First-principles data

GGA-PBEsol predicts that a 2D sheet of MoReS₂Se₂ (+3% uniaxial strain in its plane, at right angles to a shortest lattice vector) has a computed band-gap energy of 0.00 eV.
GFN1-xTB (tight binding) gives In₂Ga₂As₃Sb in No. 156 a V/N of 26.6 Å3/atom.
PET-MAD-S 1.6+D3(BJ) (machine-learned potential) predicts that Mo₄S₃Se₅ in No. 156 (P3m1 order with 25% unlike pairs) has a relative energy taking the P3m1 atomic ordering with 15% unlike-species pairs as zero of -1.204 meV atom⁻¹.
PBE0@PBE gives InGa₄AlN₆ in No. 156 (-3% uniaxial strain along [0001], other dimensions held) a computed smallest valence-to-conduction band gap at the same k-point of 3.169 eV.